Relaxed structures from a DFT study of these cases:
- interstitial C in NbSi2 (P6222)
- interstitial C next to a vacancy of Nb in NbSi2 (P6222)
- C on Si's site in NbSi2 (P6222)
- interstitial C next to a vacancy of Si in NbSi2 (P6222)

They can include metastable forms and reference structures, such as a clean host or a free molecule. Learned potentials proposed many of the starting structures, and made any amorphous part.

A periodic cell (CNb81Si162), relaxed in r2SCAN:
244
Lattice="14.3803 0 0 -7.1902 12.4537 0 0 0 19.755" pbc="T T T"
C 0 0 0
Si 5.938 0.661 1.098
Si 10.723 0.659 1.099
Nb -1.172 2.076 1.103
Nb 3.598 2.079 1.098
Nb 8.385 2.072 1.1
Si 1.259 3.536 1.093
Si 6.048 3.489 1.098
Si 10.857 3.49 1.101
Si -1.256 4.816 1.105
Si 3.546 4.817 1.099
Si 8.332 4.803 1.098
Nb -3.595 6.227 1.094
Nb 1.201 6.234 1.097
Nb 5.989 6.22 1.097
Si 3.644 7.636 1.099
Si 8.446 7.638 1.105
Si -1.142 7.65 1.098
Si 5.931 8.918 1.093
Si -3.667 8.963 1.101
Si 1.142 8.965 1.098
Nb -1.195 10.382 1.1
Nb 3.593 10.374 1.098
Nb 8.362 10.378 1.103
Si -3.533 11.794 1.099
Si 1.252 11.793 1.098
Si 1.238 0.92 1.266
Si 5.952 11.534 1.266
Nb 7.19 0 3.29
Nb 11.987 0.02 3.301
Si -0.035 1.335 3.338
Si 4.789 1.312 3.293
Si 9.585 1.321 3.294
Si 7.189 2.832 3.293
Si 11.987 2.844 3.289
Si 2.402 2.853 3.306
Nb 9.591 4.148 3.291
Nb -0.003 4.157 3.295
Nb 4.791 4.15 3.294
Si -2.398 5.473 3.295
Si 2.394 5.476 3.294
Si 7.191 5.464 3.293
Si -0.001 6.99 3.293
Si 4.796 6.977 3.294
Si 9.588 6.981 3.295
Nb -2.4 8.306 3.291
Nb 2.399 8.303 3.294
Nb 7.193 8.297 3.295
Si -4.797 9.61 3.289
Si 0.001 9.621 3.293
Si 4.788 9.601 3.306
Si -2.395 11.133 3.294
Si 2.401 11.142 3.293
Si 7.225 11.119 3.338
Nb -4.797 12.434 3.301
Si 13.235 0.65 5.514
Si 3.655 0.662 5.493
Si 8.446 0.659 5.487
Nb 1.197 2.076 5.49
Nb 5.991 2.075 5.487
Nb 10.788 2.075 5.486
Si -1.257 3.495 5.492
Si 3.542 3.494 5.495
Si 8.332 3.492 5.487
Si 1.256 4.811 5.491
Si 6.05 4.809 5.488
Si 10.843 4.81 5.488
Nb -1.197 6.227 5.487
Nb 3.595 6.227 5.488
Nb 8.387 6.227 5.487
Si -3.653 7.644 5.488
Si 1.141 7.644 5.488
Si 5.934 7.642 5.491
Si -1.141 8.961 5.487
Si 3.648 8.96 5.495
Si 8.447 8.959 5.492
Nb -3.598 10.379 5.486
Nb 1.2 10.379 5.487
Nb 5.993 10.377 5.49
Si -6.045 11.804 5.514
Si -1.255 11.794 5.487
Si 3.535 11.792 5.493
Si 1.142 0.664 7.691
Si 5.934 0.659 7.682
Si 10.728 0.66 7.684
Nb -1.199 2.077 7.687
Nb 3.595 2.076 7.685
Nb 8.389 2.075 7.682
Si 1.255 3.494 7.685
Si 6.05 3.492 7.683
Si 10.843 3.492 7.682
Si -1.256 4.812 7.683
Si 3.537 4.811 7.685
Si 8.331 4.809 7.682
Nb -3.595 6.227 7.682
Nb 1.198 6.228 7.683
Nb 5.992 6.225 7.683
Si -1.141 7.644 7.682
Si 3.653 7.642 7.685
Si 8.446 7.642 7.683
Si -3.653 8.961 7.682
Si 1.141 8.962 7.683
Si 5.935 8.96 7.685
Nb -5.992 10.377 7.687
Nb -1.199 10.378 7.682
Nb 3.595 10.378 7.685
Si -3.538 11.794 7.684
Si 1.256 11.795 7.682
Si 6.048 11.79 7.691
Nb 2.398 0 9.877
Nb 7.19 0 9.877
Nb 11.982 0 9.877
Si 0 1.319 9.877
Si 4.794 1.317 9.877
Si 9.586 1.317 9.878
Si 2.397 2.836 9.878
Si 7.19 2.833 9.877
Si 11.983 2.836 9.877
Nb 0 4.154 9.877
Nb 4.794 4.151 9.878
Nb 9.587 4.151 9.877
Si -2.397 5.47 9.877
Si 2.397 5.47 9.878
Si 7.19 5.467 9.877
Si 0 6.987 9.877
Si 4.793 6.984 9.878
Si 9.587 6.984 9.877
Nb -2.397 8.303 9.877
Nb 2.397 8.303 9.878
Nb 7.19 8.3 9.877
Si -4.793 9.618 9.877
Si 0 9.621 9.877
Si 4.793 9.618 9.878
Si -2.396 11.137 9.878
Si 2.396 11.137 9.877
Si 7.19 11.135 9.877
Si 3.652 0.66 12.071
Si 8.446 0.659 12.073
Si 13.238 0.664 12.064
Nb 1.199 2.077 12.068
Nb 5.991 2.075 12.073
Nb 10.785 2.076 12.07
Si -1.255 3.494 12.07
Si 3.538 3.492 12.073
Si 8.331 3.492 12.072
Si 1.256 4.812 12.072
Si 6.049 4.809 12.073
Si 10.843 4.811 12.07
Nb -1.198 6.228 12.072
Nb 3.595 6.227 12.073
Nb 8.389 6.225 12.072
Si -3.653 7.642 12.07
Si 1.141 7.644 12.073
Si 5.934 7.642 12.072
Si -1.141 8.962 12.072
Si 3.653 8.961 12.073
Si 8.445 8.96 12.07
Nb -3.595 10.378 12.07
Nb 1.199 10.378 12.073
Nb 5.992 10.377 12.068
Si -6.048 11.79 12.064
Si -1.256 11.795 12.073
Si 3.538 11.794 12.071
Si 1.145 0.65 14.241
Si 6.045 11.804 14.241
Si 5.935 0.659 14.268
Si 10.725 0.662 14.262
Nb -1.197 2.076 14.265
Nb 3.592 2.075 14.269
Nb 8.39 2.075 14.268
Si 1.257 3.495 14.263
Si 6.049 3.492 14.268
Si 10.838 3.494 14.26
Si -1.256 4.811 14.264
Si 3.538 4.81 14.267
Si 8.331 4.809 14.267
Nb -3.595 6.227 14.267
Nb 1.197 6.227 14.268
Nb 5.994 6.227 14.268
Si -1.141 7.644 14.267
Si 3.653 7.644 14.267
Si 8.446 7.642 14.264
Si -3.648 8.96 14.26
Si 1.141 8.961 14.268
Si 5.933 8.959 14.263
Nb -1.2 10.379 14.268
Nb 3.598 10.379 14.269
Nb 8.387 10.377 14.265
Si -3.535 11.792 14.262
Si 1.255 11.794 14.268
Si 0.035 1.335 16.417
Si 11.979 2.853 16.449
Si -4.788 9.601 16.449
Si 7.155 11.119 16.417
Nb 2.393 0.02 16.454
Nb 7.19 0 16.465
Si 4.795 1.321 16.461
Si 9.591 1.312 16.462
Si 2.394 2.844 16.466
Si 7.192 2.832 16.462
Nb 4.79 4.148 16.464
Nb 0.003 4.157 16.46
Nb 9.589 4.15 16.461
Si -2.394 5.476 16.461
Si 2.398 5.473 16.46
Si 7.189 5.464 16.462
Si 0.001 6.99 16.462
Si 4.792 6.981 16.46
Si 9.584 6.977 16.461
Nb -2.399 8.303 16.461
Nb 2.4 8.306 16.464
Nb 7.187 8.297 16.46
Si -0.001 9.621 16.462
Si 4.797 9.61 16.466
Si -2.401 11.142 16.462
Si 2.395 11.133 16.461
Nb 4.797 12.434 16.454
Si 13.142 0.92 18.489
Si -5.952 11.534 18.489
Si 3.658 0.659 18.656
Si 8.443 0.661 18.657
Nb 1.172 2.076 18.652
Nb 5.996 2.072 18.655
Nb 10.783 2.079 18.657
Si -1.259 3.536 18.662
Si 3.523 3.49 18.654
Si 8.332 3.489 18.657
Si 1.256 4.816 18.65
Si 6.049 4.803 18.657
Si 10.834 4.817 18.656
Nb -1.201 6.234 18.658
Nb 3.595 6.227 18.661
Nb 8.392 6.22 18.658
Si -3.644 7.636 18.656
Si 5.934 7.638 18.65
Si 1.142 7.65 18.657
Si 8.449 8.918 18.662
Si -1.142 8.965 18.657
Si 3.667 8.963 18.654
Nb -3.593 10.374 18.657
Nb 1.195 10.382 18.655
Nb 6.018 10.378 18.652
Si -1.252 11.793 18.657
Si 3.533 11.794 18.656

A periodic cell (CNb80Si162), relaxed in r2SCAN:
243
Lattice="14.3803 0 0 -7.1902 12.4537 0 0 0 19.755" pbc="T T T"
Si 1.264 0.613 1.129
Si 10.616 0.623 1.107
Si 5.94 0.664 1.101
Nb 3.609 2.077 1.096
Nb 8.367 2.08 1.1
Si 1.356 3.533 1.108
Si 6.046 3.495 1.098
Si 10.815 3.534 1.106
Si 3.555 4.817 1.098
Si 8.334 4.81 1.096
Nb 1.211 6.235 1.101
Nb 5.989 6.229 1.096
Nb 10.765 6.245 1.105
Si -1.142 7.646 1.102
Si 3.647 7.648 1.094
Si 8.441 7.65 1.1
Si -3.651 8.965 1.104
Si 1.148 8.963 1.095
Si 5.929 8.957 1.103
Nb -5.979 10.372 1.11
Nb -1.191 10.379 1.097
Nb 3.584 10.372 1.096
Si -3.519 11.788 1.095
Si 1.246 11.792 1.1
Si -1.309 4.904 1.155
Si 6.076 11.705 1.204
Si -0.755 1.808 1.675
Nb -0.007 4.169 3.246
Nb 7.19 0 3.297
Nb 11.952 0.018 3.278
Si 4.793 1.327 3.301
Si 9.576 1.339 3.295
Si 2.333 2.759 3.3
Si 7.184 2.836 3.297
Si 12.018 2.795 3.266
Nb 4.789 4.149 3.296
Nb 9.583 4.153 3.297
Si -2.416 5.494 3.312
Si 2.402 5.455 3.292
Si 7.186 5.467 3.295
Si -0.001 6.975 3.291
Si 4.795 6.985 3.294
Si 9.581 6.994 3.304
Nb -2.395 8.309 3.3
Nb 2.398 8.301 3.289
Nb 7.188 8.316 3.298
Si -4.793 9.626 3.306
Si 0.001 9.626 3.296
Si 4.796 9.632 3.294
Si -2.393 11.142 3.298
Si 2.408 11.151 3.295
Si 7.212 11.161 3.333
Nb -4.739 12.43 3.312
Si 13.279 0.69 5.418
Si -1.212 3.43 5.44
Si 3.665 0.656 5.502
Si 8.448 0.657 5.492
Nb 1.219 2.063 5.524
Nb 6.001 2.074 5.495
Nb 10.788 2.078 5.479
Si 3.525 3.492 5.476
Si 8.333 3.493 5.493
Si 1.248 4.797 5.475
Si 6.047 4.808 5.49
Si 10.856 4.79 5.495
Nb -1.193 6.221 5.484
Nb 3.593 6.229 5.488
Nb 8.393 6.22 5.49
Si -3.65 7.644 5.49
Si 1.147 7.643 5.489
Si 5.932 7.642 5.49
Si -1.136 8.96 5.489
Si 3.65 8.96 5.489
Si 8.448 8.96 5.492
Nb -3.597 10.379 5.495
Nb 1.202 10.378 5.488
Nb 5.989 10.363 5.494
Si -6.072 11.833 5.465
Si -1.249 11.791 5.492
Si 3.558 11.802 5.494
Si 6.041 11.821 7.648
Si 1.136 0.657 7.688
Si 5.935 0.654 7.685
Si 10.729 0.664 7.679
Nb 3.588 2.079 7.679
Nb 8.384 2.075 7.687
Nb 13.177 2.073 7.688
Si 1.247 3.485 7.676
Si 6.046 3.493 7.686
Si 10.843 3.486 7.685
Si -1.253 4.791 7.667
Si 3.537 4.806 7.68
Si 8.33 4.809 7.685
Nb -3.594 6.225 7.679
Nb 1.198 6.222 7.678
Nb 5.989 6.225 7.685
Si -1.14 7.638 7.682
Si 3.651 7.642 7.684
Si 8.445 7.641 7.684
Si -3.651 8.959 7.686
Si 1.142 8.96 7.683
Si 5.936 8.96 7.687
Nb -1.197 10.376 7.686
Nb 3.597 10.38 7.682
Nb 8.386 10.377 7.677
Si -3.541 11.792 7.687
Si 1.258 11.795 7.684
Nb 2.397 -0.001 9.88
Nb 7.19 0.001 9.88
Nb 11.983 -0.001 9.873
Si -0.001 1.315 9.875
Si 4.791 1.319 9.879
Si 9.587 1.316 9.876
Si 2.395 2.836 9.876
Si 7.188 2.834 9.879
Si 11.984 2.832 9.876
Nb 9.588 4.15 9.877
Nb 0 4.151 9.875
Nb 4.794 4.152 9.88
Si -2.392 5.467 9.87
Si 2.398 5.469 9.875
Si 7.19 5.468 9.879
Si 0.002 6.982 9.874
Si 4.792 6.985 9.878
Si 9.588 6.983 9.877
Nb -2.396 8.301 9.877
Nb 2.397 8.302 9.878
Nb 7.191 8.302 9.878
Si -4.795 9.621 9.876
Si 0.001 9.618 9.879
Si 4.794 9.621 9.877
Si -2.397 11.136 9.879
Si 2.396 11.136 9.878
Si 7.181 11.136 9.865
Si 3.652 0.659 12.074
Si 8.446 0.661 12.074
Si 13.238 0.657 12.067
Nb 1.198 2.075 12.07
Nb 5.991 2.076 12.074
Nb 10.785 2.076 12.07
Si -1.256 3.494 12.067
Si 3.537 3.492 12.074
Si 8.332 3.493 12.073
Si 1.255 4.811 12.07
Si 6.05 4.809 12.074
Si 10.843 4.812 12.069
Nb -1.199 6.228 12.07
Nb 3.594 6.227 12.074
Nb 8.388 6.227 12.073
Si -3.653 7.645 12.071
Si 1.14 7.645 12.071
Si 5.934 7.644 12.073
Si -1.141 8.962 12.073
Si 3.653 8.961 12.071
Si 8.446 8.961 12.071
Nb -3.595 10.378 12.073
Nb 1.198 10.379 12.073
Nb 5.991 10.377 12.071
Si -6.051 11.791 12.067
Si -1.256 11.796 12.074
Si 3.539 11.795 12.071
Si 1.146 0.656 14.262
Si 5.935 0.66 14.269
Si 10.724 0.659 14.26
Nb -1.199 2.077 14.258
Nb 3.592 2.076 14.271
Nb 8.389 2.077 14.271
Si 1.256 3.495 14.262
Si 6.048 3.493 14.269
Si 10.84 3.495 14.263
Si -1.259 4.81 14.26
Si 3.537 4.811 14.267
Si 8.328 4.81 14.268
Nb 1.198 6.229 14.265
Nb 5.99 6.227 14.268
Nb 10.781 6.229 14.265
Si -1.14 7.644 14.267
Si 3.652 7.646 14.268
Si 8.443 7.647 14.268
Si -3.65 8.96 14.267
Si 1.142 8.961 14.267
Si 5.933 8.962 14.268
Nb -5.988 10.378 14.265
Nb -1.198 10.38 14.268
Nb 3.596 10.379 14.267
Si -3.535 11.795 14.269
Si 1.256 11.797 14.267
Si 6.054 11.795 14.259
Nb 11.983 0.003 16.443
Si 0.003 1.333 16.443
Nb 2.4 -0.001 16.464
Nb 7.195 0.004 16.463
Si 4.794 1.319 16.466
Si 9.595 1.327 16.475
Si 2.391 2.831 16.472
Si 7.191 2.837 16.466
Si 11.983 2.825 16.455
Nb -0.004 4.151 16.452
Nb 4.789 4.152 16.462
Nb 9.584 4.156 16.461
Si -2.401 5.479 16.451
Si 2.395 5.471 16.461
Si 7.189 5.471 16.463
Si -0.002 6.983 16.464
Si 4.794 6.99 16.461
Si 9.583 6.987 16.463
Nb -2.396 8.299 16.463
Nb 2.398 8.305 16.463
Nb 7.19 8.31 16.465
Si -4.792 9.622 16.464
Si 0.001 9.62 16.461
Si 4.798 9.627 16.469
Si -2.394 11.138 16.462
Si 2.398 11.141 16.462
Si 7.196 11.127 16.456
Si 13.298 0.554 18.571
Si -1.316 3.602 18.613
Si 3.656 0.656 18.656
Si 8.447 0.666 18.658
Nb 1.179 2.072 18.659
Nb 5.995 2.077 18.659
Nb 10.813 2.088 18.678
Si 3.538 3.492 18.656
Si 8.335 3.5 18.659
Si 1.242 4.808 18.66
Si 6.048 4.814 18.654
Si 10.815 4.828 18.661
Nb -1.201 6.216 18.667
Nb 3.599 6.229 18.655
Nb 8.377 6.237 18.658
Si 1.144 7.643 18.659
Si 5.933 7.649 18.657
Si -3.66 7.652 18.658
Si -1.14 8.964 18.656
Si 3.648 8.966 18.659
Si 8.448 8.963 18.663
Nb -3.587 10.375 18.657
Nb 1.196 10.382 18.655
Nb 5.993 10.408 18.682
Si -6.028 11.8 18.682
Si -1.252 11.796 18.655
Si 3.551 11.803 18.661
C 13.172 2.063 19.616

A periodic cell (CNb80Si162), relaxed in r2SCAN:
243
Lattice="14.3803 0 0 -7.1902 12.4537 0 0 0 19.755" pbc="T T T"
Si 1.108 0.593 1.064
Si 5.922 0.655 1.1
Si 10.648 0.664 1.083
Nb 3.576 2.073 1.102
Nb 8.366 2.069 1.098
Si 1.242 3.501 1.095
Si 6.042 3.483 1.096
Si 10.903 3.463 1.09
Si -1.27 4.735 1.115
Si 3.52 4.795 1.095
Si 8.347 4.792 1.088
Nb 1.202 6.228 1.095
Nb 5.988 6.208 1.095
Nb 10.796 6.203 1.098
Si -1.141 7.619 1.107
Si 3.646 7.633 1.097
Si 8.458 7.617 1.093
Si -3.641 8.937 1.104
Si 5.939 8.888 1.082
Si 1.143 8.955 1.098
Nb -5.956 10.314 1.103
Nb -1.199 10.373 1.1
Nb 3.595 10.37 1.093
Si -3.544 11.779 1.104
Si 1.255 11.793 1.094
Si 6.078 11.493 1.186
C 13.531 0.88 1.318
Si -0.157 1.547 3.043
Nb 12.027 0.047 3.22
Nb 2.373 0.025 3.277
Si 4.787 1.324 3.292
Si 9.599 1.342 3.285
Si 2.388 2.838 3.293
Si 7.189 2.83 3.292
Si 12.025 2.801 3.265
Nb 9.598 4.143 3.285
Nb 0.007 4.172 3.32
Nb 4.8 4.152 3.291
Si -2.388 5.48 3.301
Si 2.405 5.472 3.291
Si 7.2 5.457 3.289
Si 0.006 6.987 3.295
Si 4.8 6.977 3.292
Si 9.597 6.975 3.298
Nb -2.388 8.301 3.301
Nb 2.407 8.311 3.295
Nb 7.201 8.287 3.292
Si -4.781 9.607 3.303
Si 0.003 9.622 3.293
Si 4.814 9.61 3.291
Si -2.408 11.142 3.292
Si 7.23 11.099 3.331
Si 2.414 11.154 3.286
Nb -0.002 12.45 3.293
Si 13.264 0.669 5.45
Si 3.647 0.659 5.482
Si 8.452 0.661 5.482
Nb 1.202 2.074 5.483
Nb 5.995 2.075 5.488
Nb 10.783 2.083 5.49
Si -1.261 3.499 5.488
Si 3.539 3.494 5.481
Si 8.34 3.492 5.485
Si 1.262 4.813 5.494
Si 6.052 4.809 5.488
Si 10.849 4.807 5.487
Nb -1.196 6.235 5.498
Nb 3.599 6.232 5.489
Nb 8.394 6.222 5.488
Si -3.65 7.646 5.492
Si 1.147 7.646 5.487
Si 5.941 7.641 5.489
Si -1.133 8.966 5.489
Si 3.659 8.965 5.488
Si 8.447 8.958 5.489
Nb -3.597 10.38 5.49
Nb 1.213 10.382 5.48
Nb 5.998 10.371 5.493
Si -6.051 11.821 5.482
Si -1.256 11.796 5.486
Si 3.564 11.81 5.483
Si 1.141 0.667 7.681
Si 5.935 0.659 7.681
Si 10.732 0.664 7.679
Nb 3.592 2.079 7.677
Nb 8.391 2.077 7.682
Nb 13.18 2.075 7.685
Si 1.253 3.49 7.673
Si 6.051 3.493 7.681
Si 10.845 3.495 7.684
Si -1.254 4.806 7.681
Si 3.539 4.81 7.681
Si 8.332 4.809 7.683
Nb -3.593 6.23 7.684
Nb 1.2 6.231 7.683
Nb 5.992 6.227 7.684
Si -1.139 7.65 7.688
Si 3.655 7.646 7.684
Si 8.448 7.643 7.684
Si -3.652 8.963 7.684
Si 1.146 8.967 7.681
Si 5.936 8.963 7.684
Nb -5.994 10.381 7.676
Nb -1.196 10.383 7.682
Nb 3.6 10.383 7.678
Si -3.538 11.798 7.683
Si 1.261 11.798 7.679
Si 6.047 11.81 7.671
Nb 2.396 0 9.876
Nb 7.191 0.001 9.876
Nb 11.984 0.002 9.876
Si 0 1.319 9.877
Si 4.791 1.318 9.876
Si 9.588 1.319 9.876
Si 2.396 2.836 9.874
Si 7.191 2.834 9.876
Si 11.982 2.835 9.877
Nb 0.002 4.152 9.875
Nb 4.795 4.152 9.877
Nb 9.587 4.152 9.878
Si -2.396 5.47 9.878
Si 2.398 5.469 9.877
Si 7.191 5.469 9.877
Si 0.001 6.986 9.878
Si 4.793 6.988 9.876
Si 9.587 6.986 9.878
Nb -2.397 8.304 9.879
Nb 2.398 8.305 9.878
Nb 7.191 8.304 9.878
Si -4.795 9.624 9.877
Si 0.001 9.621 9.878
Si 4.794 9.623 9.877
Si -2.399 11.137 9.877
Si 2.398 11.138 9.876
Si 7.188 11.138 9.874
Si 3.651 0.657 12.072
Si 8.446 0.658 12.072
Si 13.241 0.656 12.072
Nb 1.198 2.076 12.074
Nb 5.991 2.075 12.07
Nb 10.786 2.074 12.074
Si -1.256 3.496 12.068
Si 3.537 3.493 12.071
Si 8.331 3.491 12.072
Si 1.255 4.811 12.073
Si 6.049 4.809 12.071
Si 10.841 4.809 12.075
Nb -1.199 6.228 12.072
Nb 3.595 6.229 12.071
Nb 8.387 6.228 12.072
Si -3.653 7.644 12.075
Si 1.141 7.646 12.072
Si 5.934 7.646 12.072
Si -1.141 8.962 12.074
Si 3.653 8.966 12.073
Si 8.445 8.965 12.077
Nb -3.597 10.378 12.074
Nb 1.197 10.378 12.072
Nb 5.992 10.38 12.073
Si -6.05 11.798 12.08
Si -1.256 11.796 12.073
Si 3.536 11.797 12.075
Si 1.131 0.672 14.289
Si 5.932 0.659 14.267
Si 10.738 0.66 14.281
Nb -1.197 2.08 14.254
Nb 3.593 2.074 14.266
Nb 8.388 2.075 14.267
Si 1.252 3.493 14.267
Si 6.047 3.49 14.266
Si 10.85 3.486 14.273
Si -1.257 4.81 14.265
Si 3.535 4.81 14.266
Si 8.33 4.809 14.263
Nb 1.199 6.229 14.265
Nb 5.989 6.227 14.266
Nb 10.784 6.225 14.27
Si -1.141 7.641 14.269
Si 3.652 7.644 14.266
Si 8.445 7.642 14.267
Si -3.655 8.961 14.271
Si 1.139 8.962 14.268
Si 5.935 8.964 14.267
Nb -1.2 10.378 14.268
Nb 3.594 10.384 14.274
Nb 8.384 10.381 14.28
Si -3.544 11.792 14.27
Si 1.257 11.793 14.27
Si 6.041 11.798 14.274
Nb 11.989 -0.001 16.472
Si -0.026 1.311 16.481
Si 4.787 1.312 16.462
Si 9.582 1.309 16.458
Si 2.392 2.832 16.455
Si 7.185 2.825 16.462
Si 11.999 2.821 16.477
Nb 4.792 4.148 16.459
Nb 9.583 4.148 16.456
Nb -0.002 4.153 16.46
Si -2.394 5.454 16.465
Si 2.395 5.469 16.462
Si 7.188 5.461 16.459
Si -0.004 6.974 16.466
Si 4.79 6.981 16.458
Si 9.584 6.981 16.461
Nb -2.397 8.291 16.464
Nb 2.393 8.297 16.462
Nb 7.188 8.303 16.459
Si -4.796 9.614 16.469
Si -0.004 9.614 16.463
Si 4.794 9.616 16.459
Si -2.403 11.13 16.465
Si 2.399 11.138 16.475
Si 7.169 11.163 16.486
Nb -4.799 12.447 16.474
Nb -0.01 12.448 16.462
Nb 1.228 2.087 18.614
Nb 10.75 2.08 18.634
Nb 8.386 6.216 18.65
Si 5.931 7.636 18.647
Si 3.643 0.648 18.663
Si 8.436 0.646 18.659
Nb 5.985 2.066 18.66
Si -1.215 3.418 18.693
Si 3.539 3.493 18.663
Si 8.327 3.486 18.656
Si 1.253 4.8 18.661
Si 6.046 4.802 18.653
Si 10.83 4.802 18.654
Nb -1.193 6.2 18.671
Nb 3.597 6.227 18.655
Si -3.652 7.628 18.653
Si 1.142 7.637 18.658
Si -1.142 8.944 18.663
Si 8.444 8.946 18.65
Si 3.645 8.961 18.657
Nb -3.599 10.365 18.663
Nb 1.192 10.368 18.656
Nb 5.973 10.371 18.66
Si -6.097 11.784 18.667
Si -1.262 11.785 18.659
Si 3.575 11.806 18.662
Si 13.153 1.044 19.196
